PBEsol run on trigonal CoRh5 (P-3m1, no. 164) finished: formation energy = 0.03 eV/atom
mBEEF run on (0 1 0) orthorhombic Co2Mn surface (Cmcm, no. 63), 6.3 Å thick (remark: doubtful) finished: magnetic moment = 2.31 μB/atom
HSE06 run on orthorhombic HfRhSi (Pnma, no. 62) finished: calculated band gap = 0.00 eV
BEEF-vdW run on MoSe6VW, 2D sheet finished: electron affinity = 5.40 eV